Computed values

According to RPBE-D3//r2SCAN+rVV10, Ti(OiPr)4 adsorbed on Si0.5Ge0.5(100)-(2×1), with one H on each dimer atom (intact molecule, surface coverage 0.41 nm^-2) (remark: not checked against measurements; one random arrangement of the alloy) has an adsorption energy (negative if bound) of -0.76 eV.
At the RPBE//rev-vdW-DF2 level, C2H2* on Ru(10-15) (remark: the same calculation in rev-vdW-DF2 missed its lab check on binding energies) shows an adsorption free energy in the harmonic approximation at 200 °C and 10 Pa of -1.28 eV, an adsorption free energy in the harmonic approximation at 300 °C and 10 Pa of -1.02 eV and an adsorption free energy in the harmonic approximation at 400 °C and 10 Pa of -0.77 eV.
According to LAK on r2SCAN geometries, an O atom (neighbours Ga at 1.82 Å (which has 4 O), Ga at 1.89 Å (3 O), Zn at 1.99 Å (4 O); 2.87 Å from the defect) at an O vacancy holding one H (charge 0; as H on metal; the missing O was bonded to 2 Ga and 1 Zn; nearest metals Ga at 1.8 Å, Ga at 2.1 Å, Zn at 2.4 Å, Ga at 3.6 Å and Ga at 3.6 Å) in amorphous ternary oxide containing gallium and zinc in a mole ratio of 2 to 1 (remark: not checked against measurements; a learned potential made the glass; it may ionize in a larger cell; this form is never the stable one in HSE06) has a ¹⁷O isotropic hfcc of -126 MHz, a ¹⁷O hyperfine tensor eigenvalue closest to zero of -118 MHz, a ¹⁷O HFC tensor principal value of intermediate magnitude of -119 MHz and a ¹⁷O hyperfine tensor eigenvalue of greatest magnitude of -141 MHz.
At the transition-state theory on ωB97M-V//r2SCAN+rVV10 level, phenol adsorbed on amorphous Al2O3 surface bearing 7.2 OH groups per nm² (supercell area of 1.11 nm²) (remark: not checked against measurements; includes a surface proton's move; one patch of a glass that a learned potential made; the slab has a lower form) shows an Arrhenius activation energy of molecular desorption at 250 °C of 1.21 eV, a 150 °C rate constant for desorption as the intact molecule, as log10(k/s⁻¹) of 3.6, a 250 °C rate constant for desorption as the intact molecule, as log10(k/s⁻¹) of 6.4, a 350 °C rate constant for desorption as the intact molecule, as log10(k/s⁻¹) of 8.3 and a 450 °C rate constant for desorption as the intact molecule, as log10(k/s⁻¹) of 9.6.
According to TASK on r2SCAN+rVV10 geometries, 2H-MoSe2 (P63/mmc) with Nb on 2% of the Mo sites (3.2×10²⁰ cm⁻³) (bulk layered crystal, periodic array of neutral dopants, at the undoped r2SCAN+rVV10 lattice, no spin-orbit coupling) (remark: not checked against measurements) has an energy of the conduction valley at 0.25 of the way from K to H relative to the band edge (undoped host) of 0.032 eV, a change on doping in the energy of the conduction valley at 0.25 of the way from K to H relative to the band edge of 0.006 eV, a depth of the valence valley at K below the valence band edge (undoped host) of 0.330 eV and a change on doping in the depth of the valence valley at K below the valence band edge of -0.038 eV.
At the CCSD(T) with measured sublimation enthalpies level, the reaction Ir(CH2CHCHCH2)Cp(g) + 121/12 O2(g) → Ir(s) + 9 CO2(g) + 10/3 H2(g) + 13/6 H2O(g) shows a reaction enthalpy at 298 K of -44.99 eV.
According to r2SCAN-D4/SMD//B3LYP-D4, aqueous-phase scission of the indium–antimony bond in InCl2(H2O)-SbH2 (a molecular model for InSb) by HCl (3 additional explicit water molecules, 1 M preassociated etchant, incoming ligand binds to the metal first) (remark: this method missed its lab check; in ωB97M-V/SMD it lies below a neighboring minimum, so is no barrier from that side; includes the metal's uptake of water; the metal may hold too few waters) has a free energy of the third transition state (In-Sb bond breaking) with respect to the isolated reactants at 25 °C of 23.9 kJ mol⁻¹.
At the r²SCAN level, an O atom (bonded to 3 In; 2.95 Å from the defect) at an O vacancy (charge +2; the missing O was bonded to 1 In, 1 Ga and 1 Zn; nearest metals Ga at 2.1 Å, Zn at 2.1 Å, In at 2.3 Å, In at 3.7 Å and In at 3.8 Å) in In-Ga-Zn oxide (amorphous, 2:1:1 metal atomic ratio) (remark: not checked against measurements; a learned potential made the glass; without the cell's charged background, about 0.2 eV higher per unit of positive charge; with the core hole its sign may differ) shows an O 1s XPS binding energy shift (initial-state approximation) referenced to the mean of all O sites in the defect-free film of -0.31 eV and an initial-state O 1s core-level shift (CLS) from the same atom's binding energy in the pristine structure of 0.53 eV.
According to r²SCAN, silicon-doped zinc blende Al0.75Sc0.25N, 6.25% of cation sites, with vacancy compensation on 2.08% of cation sites (stress-free, Al32Sc12Si3N48 SQS supercell, one configuration) (remark: not checked against measurements) has a lattice constant a of 4.487 Å.
According to ωB97M-V//ωB97X-D3(BJ), the gas-phase dissociation SeMeCl⁺ → SeMe⁺ + Cl (remark: not checked against measurements) has a dissociation energy D_0 of 2.70 eV.
At the r2SCAN+rVV10 level, Sc-doped m-Hf0.5Zr0.5O2 (P21/c), 6.25 cat% Sc, with 1.56% compensating O vacancies (lattice-matched to the polar phase's (001) plane under -1% biaxial strain, own minimum-energy orientation, cation disorder from a single Hf15Zr15Sc2O63 SQS) shows an ECN of Sc of 6.2, an average bond length lav of Sc of 2.119 Å, an ECN of Hf of 6.6, an average bond length lav of Hf of 2.115 Å, an ECN of Zr of 6.6 and an average bond length lav of Zr of 2.127 Å.
At the LAK on r2SCAN geometries level, a Ga atom (bonded to 4 O; 2.69 Å from the defect) at an O vacancy holding one H (charge -1; as H on metal; the missing O was bonded to 1 In, 1 Ga and 1 Zn; nearest metals Zn at 1.6 Å, In at 2.0 Å, Ga at 2.5 Å, Zn at 3.1 Å and Zn at 3.5 Å) in amorphous InGaZnO4 (cooled at 270 K/ps) (remark: such values missed their lab check; a learned potential made the glass; it may ionize in a larger cell; metals trap two of the electrons, and in HSE06 such forms are almost never as stable as charge +1; includes a lasting rearrangement of the glass) shows a quadrupole interaction constant C_Q of the ⁷¹Ga nucleus of -15.8 MHz.
At the scalar-relativistic r2SCAN level, an isolated pair of neutral Zn and Sr atoms (lowest electronic state found) shows an E_HOMO at R = 1.2 Å of -3.31 eV, an E_HOMO at R = 1.3 Å of -3.26 eV, an E_HOMO at R = 1.4 Å of -3.17 eV, an E_HOMO at R = 1.5 Å of -3.07 eV, an E_HOMO at R = 1.6 Å of -2.95 eV and an E_HOMO at R = 1.8 Å of -2.68 eV.
At the r2SCAN+rVV10 level, FE KNbO3 (tetragonal, P4mm, (001) orientation) between the Rh-terminated faces of two RhAl(001) electrodes shorted together (tFE = 17 cation layers, KO-terminated, RhAl (CsCl type) strained to the FE lattice, sharp interfaces, single domain) (remark: not checked against measurements; the electrode is strained by up to 5.6%) shows an out-of-plane strain ε33 at the film's midplane (reference: bulk at the same in-plane lattice) of -1.0 %.
According to r2SCAN+rVV10, the reaction B-O + HF → B-F + H-O of one molecule with one B-O bond in borophosphosilicate glass (BPSG) with 3 B and 2 P atoms per 14 Si atoms (Si28B6P4O75 cell) (at one 1.35 Å bond selected for low product energy, attacked B coordinated by 3 O, leaving O by 1 B and 1 Si, B–O–Si angle 134°) (remark: this method missed its lab check on reaction energies; the glass is a bond-switching model; the attacked bond doesn't fully break) has a free energy change of the reaction at 25 °C with every gaseous species at 1 bar of -0.67 eV, a free energy change of the reaction at 400 °C with every gaseous species at 1 bar of -0.06 eV and a free energy change of the reaction at 900 °C with every gaseous species at 1 bar of 0.72 eV.
According to PBEsol, Ca-doped SrHfO3 perovskite (6 Ca replacing Sr per 8 f.u.) (one stress-free SQS supercell, P21/m symmetry, apc ≤ bpc ≤ cpc) (remark: the same calculation in r2SCAN+rVV10 missed its lab check) has a soft-mode frequency along the a axis of 88 1/cm, a wavenumber of the soft transverse optical phonon polarised along b of 102 1/cm, a soft phonon frequency for polarization along c of 183 1/cm, a Δε_soft/ε_ion along a of 0.19, a relative weight of the soft mode in the phonon part of the permittivity (E ∥ b) of 0.13 and a Δε_soft/ε_ion along c of 0.21.
According to r2SCAN+rVV10, the short-circuited Au/o-Hf0.5Zr0.5O2/Au heterostructure (polar Pca2_1 phase, all layers (111)-oriented) (6 cation planes thick, ordered alloy, fcc Au strained to fit the film, abrupt single-domain model, polarization counted from cubic fluorite, at the interface that the polarization points toward) (remark: not checked against measurements; the electrode is strained by up to 7.2%; an electrode reconstructed) has an interlayer spacing between the last cation layer of the film and the first electrode layer of 3.24 Å, a first-layer buckling of the electrode of 1.32 Å, an electrode Bader charge (half nearest the interface) of -1.18 e/nm², a Bader atomic charge averaged over the film's outermost O atoms of -1.30 e and a maximum protrusion of film oxygen beyond the film's outermost cations of 0.87 Å.
At the RPBE on r2SCAN+rVV10 geometries level, lone Sb atom on a substrate-free pristine 1H-WS2 single layer (remark: the same calculation in r2SCAN+rVV10 missed its lab check) shows a −ΔE_ads at the most stable site, relative to the free atom of -0.09 eV and an ETS − E_free atom for penetration through the sheet of 8.57 eV.
At the binary-encounter-Bethe (BEB) theory on Hartree-Fock orbitals with an ωB97M-V threshold level, gaseous SnF4(OH2) (name: aquatetrafluorotin) (remark: not checked against measurements; its ionization threshold is unsure) shows a σ_ion (total, electron impact, 200 eV) of 7.74 Å², a σ_ion (total, electron impact, 500 eV) of 5.13 Å² and a σ_ion (total, electron impact, 1000 eV) of 3.27 Å².
At the r2SCAN+rVV10 level, Cu adatom on Cu(111), ε_biax = −3% shows a nearest-neighbor Cu distance at the lowest-energy site of 2.35 Å, a had at the global-minimum site (zero at the clean surface's outermost atom) of 1.83 Å, a Bader charge at the most stable site of 0.09 e, an adatom local spin magnetic moment, magnitude, by Hirshfeld analysis at the energetically most favourable site of 0.00 μ_B and a hcp-site energy referenced to the fcc site of 0.013 eV.
According to CCSD(T)//ωB97X-D3(BJ), the gas-phase dissociative ionization e⁻ + PhNHMe → Ph + NHMe⁺ (rearranged) + 2 e⁻ (parent molecule: N-methylaniline) has a thermochemical threshold Eth(0 K) of 10.22 eV.
At the r2SCAN+rVV10 level, wurtzite GaN with Mg on 8.33% of the cation sites and Nb on 4.17% of the cation sites (stress-free, one quasi-random Ga42Mg4Nb2N48 cell) (remark: the same calculation in HSE06 missed its lab check) shows a computed band gap (counting any defect levels) of 2.3 eV.
According to r2SCAN+rVV10//rev-vdW-DF2, an adlayer of atomic Si on Si-terminated MnP-type RhSi(011) (axes b < a < c) (A = 1.58 nm²) (remark: not checked against measurements) has an integral formation energy per adsorbate at 0.6 nm⁻², SiH4(g)/H2(g) references of -0.46 eV, an integral formation energy per adsorbate at 2.5 nm⁻², SiH4(g)/H2(g) references of -0.40 eV, an integral formation energy per adsorbate at 7.6 nm⁻², SiH4(g)/H2(g) references of -0.29 eV, an integral formation energy per adsorbate at 10.1 nm⁻², SiH4(g)/H2(g) references of -0.29 eV, an integral formation energy per adsorbate at 12.6 nm⁻², SiH4(g)/H2(g) references of -0.30 eV and an integral formation energy per adsorbate at 15.2 nm⁻², SiH4(g)/H2(g) references of -0.25 eV.
At the PBEsol ΔSCF on r2SCAN geometries level, Ge on a lattice site (GeSi) in Si-I (charge 0, atom: Si with 3 Si at 2.35 Å and 1 Ge at 2.40 Å, 2.4 Å from the defect) (remark: such values missed their lab check; one k-point can split like atoms by about 0.3 eV; the frozen core may make Si's shifts 10 to 20% too large) shows a binding-energy shift of the Si 2p photoemission peak from its position in the defect-free material of 0.02 eV.
At the rev-vdW-DF2 level, Nb in place of one Si atom 0.6 Å below the Si-terminated C54-TiSi2(111) surface (axes a < b < c) (remark: the clean surface is partly reconstructed) shows a Nb height above the topmost atoms of the clean surface of -0.61 Å, an off-center displacement of Nb of 0.27 Å, a Nb–Ti nearest-neighbour distance of 2.55 Å, a Nb–Si nearest-neighbour distance of 2.62 Å, a partial charge on Nb from Bader analysis of 0.19 e and a largest host-lattice atomic displacement u_max of 0.49 Å.
At the PBEsol (partly with r2SCAN force constants) + T-matrix and Boltzmann transport level, an interstitial H atom (H_i) in cubic diamond (C) (charge 0, 1 unpaired e⁻, defect conc. 1E20/cm³, temp. 300 K, BTE-RTA) (remark: the same calculation in r2SCAN missed its lab check; leaves out scattering by the defect's spin or reorientation; from a small supercell, whose images affect the defect strongly) shows an upper cutoff frequency for 50% of the cumulative phonon thermal conductivity of 8.2 THz and a phonon mean free path (MFP) at which cumulative κ reaches 50% of the total of 920 nm.
According to B3LYP-D4/C-PCM, the first transition state in the aqueous cleavage of the Si-O bond of Si(CH3)2F-OSiH3 (a cluster model of a low-k organosilicate) by water (3 further explicit waters, in pure water, associative path; at this point: Si-O forms and 2 H transfers) has a Si–O distance to the leaving group of 1.727 Å, a magnitude of the imaginary wavenumber of 646 1/cm, a Si-O distance (forming bond) of 1.830 Å and an attack angle relative to the bond to the leaving group of 90 °.
At the TASK on r2SCAN+rVV10 geometries level, Nb-doped 2H-MoSe2 (P63/mmc) with 3.12% of Mo sites substituted (5.0×10²⁰ cm⁻³) (layered bulk, periodic dopants (q = 0), undoped r2SCAN+rVV10 cell, w/o SOC) (remark: the same calculation in HSE06 missed its lab check) shows a m*_opt along c (rigid-band model of the undoped host at the same hole density) of 1.30 m0 and a rigid-band basal-plane (⊥ c) hole optical mass of the dopant-free host at the same carrier concentration of 0.833 m0.
According to r²SCAN, polar orthorhombic (Pca2_1) HfO2, La on 6.25% of cation sites, compensating O vacancies on 1.56% of O sites, uncompensated O vacancies on 1.56% of O sites (zero stress, single Hf30La2O62 SQS, single domain, axis 1 ∥ long axis, axis 3 ∥ P (fluorite reference)) (remark: not checked against measurements) has an elastic stiffness coefficient c11 (Voigt notation) of 345 GPa, an elastic stiffness coefficient c22 (Voigt notation) of 372 GPa, an elastic stiffness coefficient c33 (Voigt notation) of 372 GPa, an elastic stiffness coefficient c23 (Voigt notation) of 122 GPa, an elastic stiffness coefficient c13 (Voigt notation) of 102 GPa and an elastic stiffness coefficient c12 (Voigt notation) of 132 GPa.
According to G₀W₀@r2SCAN + r2SCAN relaxation energies, H substituting for As (HAs) in zinc-blende AlAs (F-43m) (remark: a charge may not be stable; not converged with the cell's size; not checked against measurements) has an acceptor level (0/1-) above Ev of 1.92 eV and a double acceptor level (1-/2-) above Ev of 2.08 eV.
At the r2SCAN+rVV10 level, Zn-Ti co-doped wurtzite Al0.75Sc0.25N with 8.33% Zn and 8.33% Ti on the cation sites (stress-free, Al28Sc12Ti4Zn4N48 SQS supercell, one configuration) (remark: not checked against measurements) shows a lattice constant a of 3.256 Å and a unit-cell edge c of 5.004 Å.
At the LAK on r2SCAN geometries level, a Ga atom (bonded to 5 O; to 4 O without the defect; 2.63 Å from the defect) at interstitial H (charge -1; as a hydroxyl; nearest metals Ga at 2.6 Å, Ga at 2.6 Å, In at 2.8 Å, Ga at 3.1 Å and Ga at 3.1 Å) in amorphous In-Ga oxide (In:Ga = 1:5) (remark: such values missed their lab check; a learned potential made the glass; metals trap two of the electrons, and in HSE06 such forms are almost never as stable as charge +1) shows a quadrupole interaction constant C_Q of the ⁷¹Ga nucleus of -19.3 MHz.